Task: estimate the r2SCAN+rVV10 result for the etch step (*Ge)2(*GeCl)SiCl + HCl(g) → (*Ge)(*GeCl)SiCl2 + *GeH (HCl breaking the Si-Ge back bond; Ge in place of three of the site's Si neighbours) on Cl-terminated Si(100)-(2×1) (one Cl per dimer atom) (A_cell = 1.18 nm²).
Answer: barrier ZPE correction (referenced to the adsorbed initial state) -0.06 eV, zero-point vibrational energy (ZPVE) contribution to the transition state energy relative to isolated reactants -0.03 eV, ΔE_ZPE of adsorption into the pre-reaction state 0.03 eV and ΔZPE of reaction, from isolated reactants to product 0.05 eV

Q: What does r2SCAN+rVV10 give for the reaction O-H* + HfCl4 → O-HfCl3* + HCl (first ligand exchange) on hydroxylated (010) surface of β-Ga₂O₃ with terminal and bridging OH densities of 5.8 and 5.8 nm⁻², respectively (in-plane supercell area 1.37 nm²)?
A: The zero-point vibrational contribution to the activation energy out of the adsorbed precursor state is -0.11 eV, the zero-point vibrational energy (ZPVE) correction to the TS energy, relative to the separated reactants is -0.09 eV, the ZPE(adsorbed state before reaction) − ZPE(separated reactants) is 0.02 eV and the ZPE contribution to the overall reaction energy, with reactants and products both at infinite separation is -0.12 eV.

Task: estimate the r2SCAN+rVV10 result for the etch step CHF3(g) → CHF2 (on 3 Mo) + F (on 3 Mo) (CHF3 breaking its C-F bond) on bare Mo(110) surface (1.12 nm² slab cell).
Answer: ZPE correction to Ea (from the adsorbed state) -0.10 eV, ZPE correction to ETS (referenced to separated reactants) -0.09 eV, ZPE correction to E_ads before reaction 0.01 eV and ΔZPE of reaction (separated reactants → product) -0.10 eV

Q: What does r2SCAN+rVV10 give for the etch step (*Ge)3GeCl + HF(g) → (*Ge)3GeF + HCl(g) (HF replacing Cl) on Ge(111), with one Cl on each top Ge atom (1.25 nm² cell)?
A: The barrier ZPE correction (referenced to the adsorbed initial state) is -0.08 eV, the zero-point vibrational energy (ZPVE) contribution to the transition state energy relative to isolated reactants is -0.05 eV, the ΔE_ZPE of adsorption into the pre-reaction state is 0.03 eV and the zero-point vibrational energy (ZPVE) correction to the reaction energy, with reactants and products at infinite separation is -0.04 eV.

Q: What does r2SCAN+rVV10 give for the reaction SiCl3CH3(g) → SiCl2CH3* + Cl* (dissociative adsorption; SiCl2CH3 goes to the C atom and Cl to the Si atom) at an atom of a step's edge and a top atom bonded to it (bare Si and bare C) on H-covered 4H-SiC(0001̄) with bilayer steps, apart from the reacting sites (in-plane supercell area 2.62 nm²)?
A: The zero-point vibrational contribution to the activation energy out of the adsorbed precursor state is 0.01 eV, the zero-point vibrational energy (ZPVE) correction to the TS energy, relative to the separated reactants is 0.03 eV, the ZPE(adsorbed state before reaction) − ZPE(separated reactants) is 0.02 eV and the ΔZPE of reaction (separated reactants → product) is 0.06 eV.

Q: What does r2SCAN+rVV10 give for the reaction Br* + H* → HBr(g) (recombinative desorption) at two neighbouring top atoms (Ge-Br and Ge-H) on otherwise H-covered Si(111) (1.15 nm² cell)?
A: The ZPE contribution to the activation energy is -0.09 eV and the zero-point correction to ΔE_rxn, to the separated products is -0.07 eV.

Task: estimate the r2SCAN+rVV10 result for the etch step (*O)3Si(OH) + HCl(g) → (*O)2SiCl(OH) + *OH (HCl breaking the Si-O back bond) on amorphous SiO2 with 4.1 OH per nm² (at a site where one Si atom starts bonded to O at 1.59, O at 1.61, O at 1.64, O at 1.65 Å, 1.45 nm² cell) (remark: one patch of a glass that a learned potential made; one site of one small amorphous model; the surface is metastable, as it has a lower form).
Answer: ZPE correction to Ea (from the adsorbed state) 0.04 eV, ZPE correction to ETS (referenced to separated reactants) 0.10 eV, ZPE correction to E_ads before reaction 0.06 eV and ΔZPE of reaction (separated reactants → product) 0.13 eV

Q: What does r2SCAN+rVV10 give for the reaction O-H* + O-SiH3* → (O)2SiH2* + H2 (later ligand exchange; following O-H* + SiH3(NiPr2) → O-SiH3* + HNiPr2; the grafted Si is bonded to one O of the surface) on hydroxylated alpha-Al₂O₃ (0001) surface with 15.3 bridging OH groups per square nanometre (in-plane supercell area 1.37 nm²)?
A: The ZPE contribution to the activation energy is -0.11 eV and the zero-point correction to ΔE_rxn, to the separated products is -0.23 eV.